DFT results

| crystal | symmetry | system | method | remark | result |
|---|---|---|---|---|---|
| Zr2NbCo4Ge4 | No. 44 | - | HSE06 | - | calculated band-gap energy 0.00 eV |
| CrMoB | P4/nbm | - | PET-OMat-S (machine-learned potential) | - | enthalpy of formation -0.33 eV/atom |
| Ta2CrS6 | C2/m | sheet, 2 layers | PBEsol | - | WF 5.44 eV |
| TaCrGaC | No. 164 | (11-20) surface, 7.5 Å film | r2SCAN+rVV10 | - | electronic density of states near the Fermi level (within about 0.2 eV) 0.555 states/eV per atom; spin polarization ratio near the Fermi energy 27.82 %; largest local spin magnetic moment μ_spin 2.604 μ_B |
| Nb3Ru | No. 63 | (110) surface, 10.4 Å film | r2SCAN | - | electronic density of states near the Fermi level (within about 0.2 eV) 0.818 states/eV per atom |
| NbOBrI2 | No. 12 | Mo_Nb, 1 in 6 | r2SCAN+rVV10 | - | length of lattice vector a 14.06 Å; cell length b 3.830 Å; c 12.14 Å; average distance from the dopant site to its 2 nearest neighbors 1.879 Å; volumetric strain based on volume per atom -0.510 % |
| LiO (lithium peroxide) | No. 187 | (11-20) surface, 6.2 Å film | HSE06 | - | surface energy 0.89 J/m^2 |
| La2Zn5Sn | No. 11 | Ba_La (15-fold site), 1 in 8 | HSE06 | doubtful: it includes the strain energy of another functional's geometry | substitutional energy 1.49 eV |
| Ti3Ir2Ge3 | No. 189 | Al_Ge, 1 in 9 | HSE06 | - | electronic density of states near the Fermi level (within about 0.4 eV) 0.457 states/eV per atom |
| WRh2Co | - | (100)-oriented film, about 8 Å thick ({0001} on the underlying hexagonal axes), with Cu for the outermost Co | PBEsol | - | average nearest-neighbour interatomic distance 2.522 Å; z_max − z_min of the atomic positions 6.579 Å; distance from a substituted site to the nearest host atom in the film 2.627 Å |
| infinite-layer SrCuO2 | No. 123 | Ba_Sr, 1 in 8 | optB88-vdW | doubtful: it includes the strain energy of another functional's geometry | substitutional energy 0.61 eV |
| NbWCo6 | P-6m2 | - | PBEsol | - | length of lattice vector a 5.070 Å; c 4.066 Å |
| Mg4NiCu | No. 124 | - | MACE-MPA-0 (machine-learned potential) | - | elastic stiffness c44 26.17 GPa; Poisson's ratio (Hill) 0.319; longitudinal sound velocity v_l (polycrystalline) 4.941 km s⁻¹; shear sound speed (polycrystalline) 2.546 km s⁻¹; elastic-constant Debye temperature T_D 324.8 K |
| CaSc2Zn9 | C2/m | - | MACE-MPA-0 (machine-learned potential) | - | enthalpy of formation -0.29 eV/atom |
| Cu4Zn2TiGeS8 | No. 6 | - | HSE06 | - | median optical transition energy 6.186 eV; formation energy referenced to the Pmn21 phases of Cu2ZnTiS4 and Cu2ZnGeS4 0.846 meV atom⁻¹ |
| InGa2Al2N5 | No. 44 | neutral Ga_Al, 30-atom cell | HISS | - | calculated widest band gap in the vicinity of the Fermi level 3.766 eV; calculated ε(lowest unoccupied) − ε(highest occupied) 3.766 eV |